Si(111), with one H on each top Si atom, after 7.8 exchanges per nm² of H for Cl, one impact of a neutral 25 eV Ar atom, incident along the normal, on a line that passes 1.72 Å from Cl 2.1 Å above the top and 1.72 Å from Si at the top, slab at 0 K by PBEsol on r²SCAN geometries (remark: not checked against measurements; one trajectory, not a mean) → lasting energy change (of the relaxed slab holding the Ar and whatever left it, at rest, over the untouched slab and the free projectile) 5.73 eV
chlorinated monoclinic HfO2(-111), with 2.3 terminal Cl and 6.9 bridging Cl per nm², one impact of a neutral 50 eV Ar atom, incident along the normal, aimed at a point 0.1 Å from the middle of the widest gap between the top atoms, on a line that passes 0.14 Å from O 0.6 Å below the top and 1.89 Å from Hf 0.1 Å below the top, slab at 0 K by r²SCAN+rVV10 on r²SCAN geometries (remark: not checked against measurements; the slab is thin for this impact; one trajectory, not a mean) → lasting energy change (of the relaxed slab holding the Ar and whatever left it, at rest, over the untouched slab and the free projectile) 6.20 eV
clean (100) surface of TiN, one impact of a neutral 25 eV F atom, incidence along the surface normal, lateral distance 1.08 Å to an N at the top and 1.12 Å to a Ti 0.2 Å below the top, slab temperature 0 K by r2SCAN (remark: not checked against measurements; one trajectory, not a mean) → lasting energy change (of the relaxed slab holding the F and whatever left it, at rest, over the untouched slab and the free projectile) -5.39 eV
(2×1) O overlayer of 0.5 ML coverage on Mo(110), O in threefold hollows, one impact of a neutral 50 eV Ar atom, incident at 75° from the normal, on a line that passes 1.77 Å from O 1.1 Å above the top and 0.94 Å from O 1.1 Å above the top, slab at 0 K by r²SCAN+rVV10 on r²SCAN geometries (remark: not checked against measurements; one trajectory, not a mean) → lasting energy change (of the relaxed slab and whatever left it, at rest, over the untouched slab and the free projectile) 0.43 eV
initially bare Cu(111), after adding 9.1 Cl per nm², one impact of a neutral 15 eV Ar atom, incident along the normal, on a line that passes 0.84 Å from Cl 1.6 Å above the top and 0.17 Å from Cu 0.4 Å below the top, slab at 0 K by r²SCAN+rVV10 on r²SCAN geometries (remark: not checked against measurements; the adsorbed layer starts crowded, so much of this may come from its strain's release; a longer run might end differently; one trajectory, not a mean) → lasting energy change (of the relaxed slab and whatever left it, at rest, over the untouched slab and the free projectile) -2.10 eV
(0001)-oriented beta-Si3N4 with 6.0 OH plus 6.0 NH per nm² of surface, one impact of a neutral 50 eV Ar atom, incident along the normal, on a line that passes 1.51 Å from H 1.1 Å above the top and 0.44 Å from H 0.5 Å above the top, slab at 0 K by r2SCAN (remark: not checked against measurements; a longer run might end differently; one trajectory, not a mean) → lasting energy change (of the relaxed slab and whatever left it, at rest, over the untouched slab and the free projectile) 4.57 eV
amorphous SiO2 with 1.4 free OH per nm², one impact of a neutral 5 eV F atom, incident along the normal, aimed at a point 0.1 Å from the highest Si atom, on a line that passes 1.28 Å from O at the top and 1.96 Å from H 0.1 Å above the top, slab at 0 K by PBEsol on r²SCAN geometries (remark: not checked against measurements; one trajectory, not a mean; a learned potential made the glass) → lasting energy change (of the relaxed slab holding the F and whatever left it, at rest, over the untouched slab and the free projectile) -1.16 eV
bare Ge(100), with buckled dimers (p(2×2)), one impact of a neutral 50 eV Ar atom, incident along the normal, on a line that passes 0.78 Å from Ge 3.0 Å below the top and 1.28 Å from Ge 4.4 Å below the top, slab at 0 K by PBEsol on r²SCAN geometries (remark: not checked against measurements; not converged with the k-mesh; one trajectory, not a mean) → lasting energy change (of the relaxed slab and whatever left it, at rest, over the untouched slab and the free projectile) 10.48 eV
bare amorphous Al2O3, one impact of a neutral 35 eV Ar atom, θ = 0°, aim point 0.1 Å from the topmost Al, impact parameter 0.10 Å to an Al 0.5 Å below the top and 1.69 Å to an O at the top, T = 0 K by r2SCAN (remark: not checked against measurements; one trajectory, not a mean; a learned potential made the glass) → lasting energy change (of the relaxed slab and whatever left it, at rest, over the untouched slab and the free projectile) 0.29 eV
bare Ru(0001) slab, one impact of a neutral 5 eV Cl atom, normal incidence, aimed 0.1 Å from the topmost Ru atom, impact parameters 0.10 Å to top-layer Ru and 1.48 Å to Ru lying 2.0 Å below the top, slab temperature 0 K by r2SCAN (remark: not checked against measurements; one trajectory, not a mean) → lasting energy change (of the relaxed slab holding the Cl and whatever left it, at rest, over the untouched slab and the free projectile) -3.89 eV